Q: What does PET-MAD-S 1.6 (machine-learned potential) give for Ag8SF6 (R-3, #148)?
A: The volume is 16 Å³ per atom.